First-principles data

1. tetragonal AgPd5Te2 [I4/mmm], (001) slab: r2SCAN r2SCAN-calculated oxygen adsorption energy ΔE_O 2.31 eV, OOH adsorption energy (r2SCAN) 4.51 eV, E_ads(O) − E_ads(OOH) (r²SCAN) -2.19 eV